First-principles data

At the LDA level, phosphorus replacing selenium (P_Se) in MoSSe (P-6m2, No. 187) (under +2% of biaxial strain in the (0001) plane, 1 in 8) (remark: doubtful: it includes the strain energy of another functional's geometry) shows an energy of substitution of 1.24 eV.